{"formula": "tetragonal Y2Zn2In", "sg": "P4/mbm", "xc": "HSEsol", "remark": "doubtful", "density of states within about 0.2 eV of the Fermi level [states/eV per atom]": 0.491}